Calculated properties

formula	symmetry	case	theory	remark	a_iso(¹⁴N) [MHz]	b(¹⁴N) in A∥ = a + 2b [MHz]
beta-Si3N4	#176	Sb(N), charge +1, spin 1/2, on the N site with 3 Si at a mean 1.74 Å, about Cs symmetry, nucleus: N with 3 Si at 1.68 to 1.73 Å, 3.57 Å from the atom with the most spin	r2SCAN on HSE06 geometries	this charge is never the stable one; in a test radical the isotropic part was over 25% off the all-electron value	9.83	1.12